Simulation summary

a-InGaZnO4 obtained at a quenching rate of 3 K ps⁻¹, O atom (bonded to 2 In and 2 Zn; 2.92 Å from the defect) at interstitial H (charge -1; as a hydroxyl; nearest metals Zn at 2.3 Å, Ga at 2.3 Å, In at 2.5 Å, Ga at 2.8 Å and In at 2.8 Å) by HSE06 on r²SCAN geometries (remark: such values missed their lab check; a learned potential made the glass; it may ionize in a larger cell; metals trap two of the electrons, and in HSE06 such forms are almost never as stable as charge +1) → ¹⁷O NMR quadrupolar coupling parameter C_Q -2.28 MHz